Calculated properties

[r2SCAN meta-GGA] AgCu9 [C2/m], (010) surface, 7.2 Å film: work function = 4.51 eV